{"compound": "monoclinic Ga5NPAs3", "space_group": "Cm", "method": "WC", "remark": "doubtful: it includes the strain energy of another functional's geometry", "ΔH_f [eV/atom]": -0.25}
{"compound": "MgHCl", "space_group": "P63/mmc", "method": "DFT-r2SCAN", "electron effective mass [mₑ]": 0.43}